| Compound | Case | Method | Remark | Result |
|---|---|---|---|---|
| amorphous In-Ga oxide (In:Ga = 2:1) | In atom (bonded to 5 O; 2.74 Å from the defect) at interstitial H (charge -1; as a hydroxyl; nearest metals In at 2.1 Å, In at 2.4 Å, In at 2.4 Å, In at 2.7 Å and In at 2.8 Å) | r2SCAN | such values missed their lab check, which had only other elements; a learned potential made the glass; the structure isn't a minimum in HSE06; it may ionize in a larger cell; metals trap two of the electrons, and in HSE06 such forms are almost never as stable as charge +1 | quadrupole coupling C_Q of ¹¹⁵In 88 MHz; field-gradient asymmetry η 0.66 |
| amorphous In-Ga-O with In:Ga = 1:2 | In atom (bonded to 4 O; to 5 O without the defect; 2.41 Å from the defect) at an O vacancy holding two H (charge +2; as one H on metal and a hydroxyl; the missing O was bonded to 2 In and 1 Ga; nearest metals Ga at 1.9 Å, In at 2.3 Å, In at 2.4 Å, In at 3.4 Å and Ga at 3.5 Å) | r2SCAN | such values missed their lab check, which had only other elements; a learned potential made the glass; includes a lasting rearrangement of the glass | quadrupole coupling C_Q of ¹¹⁵In 436 MHz; field-gradient asymmetry η 0.42 |
| amorphous oxide with a metal composition of In:Ga:Zn = 4:2:3 | In atom (bonded to 5 O; 3.61 Å from the defect) at an O vacancy (charge 0; the missing O was bonded to 2 In and 1 Zn; nearest metals In at 1.8 Å, Zn at 2.0 Å, In at 2.1 Å, In at 3.5 Å and Ga at 3.5 Å) | HSE06 on r2SCAN geometries | such values missed their lab check, which had only other elements; a learned potential made the glass; the sign means little, as η is near 1 | quadrupole coupling C_Q of ¹¹⁵In 189 MHz |
| amorphous In-Ga-O with In:Ga = 1:1 | In atom (bonded to 6 O; 3.40 Å from the defect) at interstitial H (charge -1; as H on metal; nearest metals Ga at 1.8 Å, In at 2.1 Å, In at 2.3 Å, In at 3.0 Å and Ga at 3.3 Å) | LAK on r2SCAN geometries | such values missed their lab check, which had only other elements; a learned potential made the glass; usually not the lowest form at this charge | quadrupole coupling C_Q of ¹¹⁵In 287 MHz |